Cu₁₂Ga₅Al₇S₂₄ (P1, triclinic)
functional: r²SCAN
density: 3.87 g/cm³
energy above competing phases: 8 meV/atom
cohesive energy: 4.12 eV/atom

CrHf₂N₄ (Pbam, orthorhombic)
functional: r²SCAN
energy of formation: -1.34 eV/atom